{"compound": "MgS5Se3Zn7", "space_group": "Cm, #8", "system": "neutral missing Se atom (site 3 of 3), 32-atom cell", "method": "hybrid DFT (HSE06)", "computed widest gap near the Fermi level [eV]": 2.503, "computed gap between filled and empty levels [eV]": 2.503}
{"compound": "Al2CdS3Se", "space_group": "P1, #1", "system": "Se-site Br, 1 in 5", "method": "hybrid DFT (HSE06)", "computed widest gap near the Fermi level [eV]": 3.291, "computed gap between filled and empty levels [eV]": 0.000}
{"compound": "CdZn2S2Se", "space_group": "R3m", "method": "hybrid DFT (HSE06)", "computed widest gap near the Fermi level [eV]": 1.757, "computed gap between filled and empty levels [eV]": 1.757}
{"compound": "AlGa3P4", "space_group": "P-1, #2", "method": "hybrid DFT (HSE06)", "computed widest gap near the Fermi level [eV]": 1.318, "computed gap between filled and empty levels [eV]": 1.318}
{"compound": "B2CaH16N4", "space_group": "C2/m, #12", "method": "DFT (LDA)", "computed widest gap near the Fermi level [eV]": 5.300, "computed gap between filled and empty levels [eV]": 5.300}
{"compound": "Al3AsInP3", "space_group": "Amm2, #38", "system": "P-site Sb (next to 3 Al and 1 In), 1 in 12", "method": "hybrid DFT (HSE06)", "computed widest gap near the Fermi level [eV]": 1.628, "computed gap between filled and empty levels [eV]": 1.628}
{"compound": "GeS3Se3Sn2", "space_group": "P3m1, #156", "system": "neutral S-on-Ge antisite, 36-atom cell", "method": "DD-r2SCANH", "computed widest gap near the Fermi level [eV]": 1.147, "computed gap between filled and empty levels [eV]": 1.147}
{"compound": "MnO6Sr2Zr", "space_group": "Fm-3m, #225", "system": "O-site F, 1 in 24", "method": "r2SCAN+rVV10", "remark": "not the ground state; doubtful: the cell isn't fully relaxed", "computed widest gap near the Fermi level [eV]": 1.318, "computed gap between filled and empty levels [eV]": 0.000}